Simulation summary

Within DD-RSH-CAM, Y_Al in ordered In0.125Al0.875N [Cm, No. 8] (ordered alloy, Wyckoff position 2a, coordinated by 4 N at an average distance of 1.91 Å) (remark: a further charge may be stable) is found to have a max. stable charge state q of 1 e and a lower limit of the stable charge states of 0.00 e.
Within DD-RSH-CAM, K_i in carbon [Fd-3m, No. 227] (remark: the carriers may be the host's own; a lower state may be missing; a further charge may be stable; this method missed its lab check) is found to have a max. stable charge state q of 1 e and a lower limit of the stable charge states of 0.00 e.
Cu_C in 4H-silicon carbide (substitutional site 2a, coordination number 4 with Si ligands, mean bond length at the site 1.89 Å) was studied in DD-RSH-CAM (remark: a further charge may be stable; this method missed its lab check), where its max. stable charge state q equals 3 e.
C_S in CdI2-type hafnium disulfide was studied in r2SCAN+rVV10 with HSE06 band edges (remark: a further charge may be stable), where its max. stable charge state q equals 2 e and its lower limit of the stable charge states equals -2 e.